Computed values

MnPtS₄, two-dimensional structure by HSEsol (remark: doubtful: the step to a band edge, which was taken from another method's bands, may not hold here) → electron affinity (EA) 5.62 eV
orthorhombic distrontium silicide, (010) surface plane, 7.7 Å thick film by HSEsol → electron affinity (EA) 2.64 eV
In3Al2As2Sb3 (Imm2), (100) surface, 6.7 Å film by DFT (r2SCAN) → electron affinity (EA) 4.65 eV
InGaSeTe (R3m), sheet, 3 layers by HSE06@PBE (remark: doubtful) → electron affinity (EA) 4.35 eV
gallium monotelluride (R3m, No. 160), two-dimensional structure, 1-layer-thick film by HSE06@PBE → electron affinity (EA) 3.54 eV
zinc blende mercury(II) selenide (F4̄3m, No. 216), (110) surface plane, 4.3 Å thick film by DFT (r2SCAN) → electron affinity (EA) 4.18 eV
SnSSe (Imma), (110) surface, 5.3 Å film by DFT-PBEsol → electron affinity (EA) 4.70 eV
sodium hexafluoroarsenate(V), thin (001)-oriented layer, thickness t ≈ 8 Å (ordered-cell indices), Cl substitution at the outermost F sites by DFT (LDA) → electron affinity (EA) 4.59 eV
Si3N4, (0001) film, about 7 Å thick, with Sb for the outermost N by DFT (LDA) → electron affinity (EA) 4.03 eV
vacancy-ordered double perovskite rubidium hexabromostannate(IV), (111) surface plane, 12.3 Å thick film by DFT-PBEsol → electron affinity (EA) 4.93 eV
gallium monophosphide (R3̄m, No. 166), (0001) surface plane, 6.4 Å thick film by PBEsol+SOC → electron affinity (EA) 3.29 eV; vs measured: GaP (F-43m): electron affinity 4 eV (300 K)
ferroelectric lithium metaniobate, (112̄0) surface plane, 10.4 Å thick film by HSE06@PBE → electron affinity (EA) 2.81 eV; vs measured: LiNbO3 (R3c): electron affinity 1.5 eV